Formula	Space group	Theory	Result
CsSb2S4	P-1	r2SCAN+rVV10	self-trapped hole level depth 0.92 eV; self-trapping energy for holes 0.304 eV
GaZnBaF7	P2_1/c	DFT (r2SCAN)	self-trapped hole level depth 3.26 eV; self-trapping energy for holes 1.512 eV
AgCO2	P2_1/c	DFT (r2SCAN)	self-trapped hole level depth 0.85 eV; self-trapping energy for holes 0.327 eV
SnCa2O4	Pbam	r2SCAN+rVV10	self-trapped hole level depth 1.53 eV; self-trapping energy for holes 0.55 eV
Na5P3O10	C2/c	DFT (r2SCAN)	self-trapped hole level depth 2.78 eV; self-trapping energy for holes 1.184 eV
ZnNa2SiO4	Pc	DFT (r2SCAN)	self-trapped hole level depth 1.60 eV; self-trapping energy for holes 0.56 eV
Al2Zn2O5	R3m	DFT (r2SCAN)	self-trapped hole level depth 0.87 eV; self-trapping energy for holes 0.34 eV
BaGe(AsO4)2	C2/m	DFT (r2SCAN)	self-trapped hole level depth 2.16 eV; self-trapping energy for holes 0.794 eV
strontianite (SrCO3)	-	r2SCAN+rVV10	self-trapped hole level depth 1.80 eV; self-trapping energy for holes 0.74 eV
Ba3SiO5	I4/mcm	DFT (r2SCAN)	self-trapped hole level depth 1.25 eV; self-trapping energy for holes 0.50 eV; depth of the self-trapped hole level on O 1.25 eV
CuPN2	I-42d	DFT (r2SCAN)	self-trapped hole level depth 0.33 eV; self-trapping energy for holes 0.10 eV
orthorhombic VBiO4	-	DFT (r2SCAN)	self-trapped hole level depth 1.41 eV; self-trapping energy for holes 0.15 eV
Ti2Sn3O10	Cmm2	DFT (r2SCAN)	self-trapped hole level depth 1.37 eV; self-trapping energy for holes 0.357 eV
BaSr2P2O8	R-3m	DFT (r2SCAN)	self-trapped hole level depth 2.33 eV; self-trapping energy for holes 0.90 eV
CdSe2O5	C2/c	DFT (r2SCAN)	self-trapped hole level depth 1.43 eV; self-trapping energy for holes 0.50 eV
Na4OBr2	I4/mmm	r2SCAN+rVV10	self-trapped hole level depth 1.53 eV; self-trapping energy for holes 0.624 eV